Computed values

crystal & case & functional & remark & core-level N 1s binding-energy shift (relative to N bonded to 2 H and C in gaseous aniline) [eV] \\
\hline
α-cristobalite SiO$_2$(101) with 4.9 Q³ silanols/nm² & N atom (in C6H6N; bonded to H and C, and to Si of the surface) of the adsorbed product of the step OH* + aniline → NHPh* + H2O, areal coverage of 0.61 per square nanometer & PBEsol ΔSCF on r2SCAN+rVV10 geometries & not checked against measurements; the product may have lower forms & -0.92 \\